DFT results

At the LAK on r2SCAN geometries level, an H atom (of a hydroxyl; nearest O at 0.982 and 1.74 Å; its O has Ga at 2.09 Å (which has 5 O), In at 2.32 Å (5 O), In at 2.49 Å (6 O)) at interstitial H (charge -1; as a hydroxyl; nearest metals Ga at 2.6 Å, Ga at 2.7 Å, Zn at 2.8 Å, In at 2.9 Å and In at 3.0 Å) in low-density non-crystalline InGaZnO4 (mass density 5.53 g/cm³) (remark: such values missed their lab check, which had only other elements; a learned potential made the glass; metals trap two of the electrons, and in HSE06 such forms are almost never as stable as charge +1; includes a lasting rearrangement of the glass) shows a quadrupole coupling C_Q of ²H of 0.237 MHz and a field-gradient asymmetry η of 0.02.